Simulation summary

Ag8In (I4/mmm, no. 139) by DFT-r2SCAN → formation enthalpy -0.02 eV per atom
Ti3Ru4Ir (R-3m, no. 166) by PET-MAD-S 1.6 (machine-learned potential) → volume 14.3 Å³/atom
Sn3Pb3S2Se4 (C2, no. 5), -0.5% (010) biaxial strain by DFT-HSE06 → calculated energy gap 0.29 eV
Al3NPAs (P3m1, no. 156), uniaxial ε_[1-100] = +2%, ε⊥ = 0 by CAM-B3LYP → calculated energy gap 2.87 eV
AgVF6 (C2/m), -1% uniaxial strain along [010] by DFT-PBEsol → volume 15.9 Å³/atom
BaZrAsPO8 (Cm, no. 8), -2.4% (001) biaxial strain by DSH → calculated energy gap 8.27 eV
SrCaNb2B8 (Immm) by DFT-r2SCAN → volume 10.8 Å³/atom
ordered Nb3Mo0.5W1.5 (Amm2, no. 38) by DFT-HSE06 → volume 16.8 Å³/atom
WCuIrRh (F222, no. 22) by DFT (LDA) → N(E) within ~0.4 eV of EF 0.489 states/eV per atom
Ca2N2H (C2/c, no. 15) by DFT-HSE06 → formation enthalpy -0.53 eV per atom
CuAg3O2 (C2/m) by DFT-HSE06 (remark: doubtful: the cell and its end members may not have kept one structure) → enthalpy of mixing ΔH_mix from the Cmcm end members Cu2O and Ag2O -34.21 meV atom⁻¹
Ti2Te (P63/mmc) by DFT-PBEsol (remark: without LO-TO splitting) → highest-frequency Γ mode without LO–TO splitting 321 cm^-1